| Crystal | Space group | System | Functional | Remark | Surface energy σ [J m-2] |
|---|---|---|---|---|---|
| Zr6CN2 | C2/m | (131) surface | r²SCAN | - | 1.7 |
| HfZr3O8(102) surface | P-1, no. 2 | - | r²SCAN | - | 1.5 |
| Li4Ag4In(101) surface | I4/mmm, no. 139 | - | r²SCAN | - | 0.8 |
| La5Si4(103) surface | P41212, no. 92 | - | r²SCAN | - | 1.0 |
| TiTa2N(001) surface | P4/nmm, no. 129 | - | r²SCAN | - | 2.2 |
| La2Rh3Cu(21-31) surface | R-3m, no. 166 | - | r²SCAN | - | 1.3 |
| LiGa3As2Te2(001) surface | P-4m2, no. 115 | - | r²SCAN | - | 0.4 |
| Sn4(C2O4)(PO4)2(010) surface | P21/c, no. 14 | - | r²SCAN | - | 0.3 |
| UMoC2(102) surface | Pnma, no. 62 | - | r²SCAN | - | 2.4 |
| Rb8Na16Sb7PSe32(001) surface | I-42m, no. 121 | - | r²SCAN | - | 0.4 |
| hexagonal nickel nitride(20-21) surface | - | treated as non-magnetic | r²SCAN | - | 1.8 |
| Ir4Zn3Si(100) surface | I4/mmm, no. 139 | - | r²SCAN | - | 2.0 |
| HgCd2SeS2(010) surface | Cmc21, no. 36 | - | r2SCAN+rVV10 | - | 0.4 |
| BaAg2Te2 | Pnma | (111) surface | r²SCAN | - | 0.4 |
| ThRu2B2(011) surface | Fddd, no. 70 | - | r²SCAN | - | 2.2 |
| Sr3InO(100) surface | Pm-3m, no. 221 | - | r²SCAN | - | 0.6 |
| Sc2In4O9 | P-3c1 | (01-12) surface | r2SCAN+U | - | 1.3 |
| ScMn2Pt9(001) surface | P4/mmm, no. 123 | - | r²SCAN | - | 2.1 |
| PrRh2Zn4(100) surface | P42/mnm, no. 136 | - | r²SCAN | - | 1.2 |
| SrNbO3 | Pnma | (001) surface | r²SCAN | - | 1.4 |
| TiTa8(100) surface | I4/mmm, no. 139 | - | PBEsol | - | 2.5 |
| CuPt2S4(010) surface | P2/m, no. 10 | - | r²SCAN | may be polar | 0.8 |
| Mg7SiN6(112) surface | Ibam, no. 72 | - | r²SCAN | may be polar | 1.8 |
| Te17Se12(11-1) surface | P1, no. 1 | - | r2SCAN+rVV10 | may be polar | 0.2 |